formula; space group; case; theory; remark; result
rhombohedral In5NP4; R3m; +1.5% uniaxial strain along [0001]; HISS; -; "calculated lowest direct bandgap 0.182 eV; energy difference ΔE with respect to the unstrained lattice 2.337 meV/atom; stress along the uniaxial loading direction (positive for tension) 2.235 GPa"
orthorhombic Ni5Tl; Cmmm; -; HSE06; doubtful: the cell isn't fully relaxed; "N(E) within ~0.2 eV of EF 0.311 states/eV per atom; degree of spin polarisation around EF -19.40 %; largest local magnetic moment (spin contribution) 0.861 μB"